DFT results

[DFT-HSE06] barytocalcite barium calcium carbonate (100), outermost layer 3 O, subsurface Ca, from the bulk band edges: EA = 0.1 eV